LDA + Kubo-Greenwood on PBEsol geometries predicts that a random distribution of Zr on the Ti sublattice of TiSi$_2$ (Fddd) (c = 24.8/100 per lattice site, or 74% relative to Ti sites only, static ions, directional average) (remark: the extrapolation to zero broadening is over 20% unsure; unreliable and perhaps mostly an artifact, as the method gives even the perfect crystal a sizable resistivity) has a residual (zero-temperature) resistivity of 4.0 μΩ cm and a specific residual resistivity of the defects ρ$_0$/c of 0.16 μΩ cm per % of sites.
PBEsol + Kubo-Greenwood gives Ru$_{36}$Ta$_{54}$C$_{10}$ as a non-crystalline solid (melt-quenched, static structure) (remark: the same calculation in r2SCAN missed its lab check on glasses; a learned potential made the glass) a residual electrical resistivity ρ$_{res}$ of 147 μΩ cm.
PBEsol + Kubo-Greenwood predicts that a random distribution of S on the W sublattice of W (Im$\bar{3}$m) (concentration of 6.0 per 100 host sites, no thermal vibrations, isotropic average) (remark: spin-orbit coupling, which is left out, would probably raise it; not fully relaxed) has a residual (zero-temperature) resistivity of 67.7 μΩ cm and a specific residual resistivity of the defects ρ$_0$/c of 11 μΩ cm per % of sites.
PBEsol + Kubo-Greenwood predicts that Ti$_{54}$Si$_{36}$C$_{10}$ as a non-crystalline solid (melt-quenched, static structure) (remark: the same calculation in r2SCAN missed its lab check on glasses; some light atoms bonded to each other; a learned potential made the glass) has a residual electrical resistivity ρ$_{res}$ of 203 μΩ cm.
LDA + Kubo-Greenwood on PBEsol geometries predicts that a random distribution of W on the Rh sublattice of Rh (Fm$\bar{3}$m) (concentration of 12.0 per 100 host sites, no thermal vibrations, isotropic average) has a residual (zero-temperature) resistivity of 28.6 μΩ cm and a specific residual resistivity of the defects ρ$_0$/c of 2.4 μΩ cm per % of sites.
PBEsol + Kubo-Greenwood predicts that a random distribution of B on the N sublattice of TiN (Fm$\bar{3}$m) (c = 12.0/100 per lattice site, or 24% relative to N sites only, static ions, directional average) has a residual (zero-temperature) resistivity of 30.5 μΩ cm and a specific residual resistivity of the defects ρ$_0$/c of 2.5 μΩ cm per % of sites.
r2SCAN + Kubo-Greenwood on PBEsol geometries predicts that randomly placed Pt atoms on Ir sites in Ir (Fm-3m) (5.8 per 100 lattice sites, atoms at rest, averaged over directions) (remark: spin-orbit coupling, which is left out, would probably raise it) has a residual (zero-temperature) resistivity of 3.5 μΩ cm and a specific residual resistivity of the defects ρ$_0$/c of 0.61 μΩ cm per % of sites.
LDA + Kubo-Greenwood on PBEsol geometries gives Al lattice sites left vacant at random in RuAl (Pm$\bar{3}$m) (2.8 defects per 100 total sites or 6% of Al sites, initial moments parallel, no phonons, isotropic average, spin-up and spin-down conductivities summed) (remark: spin mixing could raise it; relaxed without spin) a residual (zero-temperature) resistivity of 16.6 μΩ cm and a specific residual resistivity of the defects ρ$_0$/c of 5.9 μΩ cm per % of sites.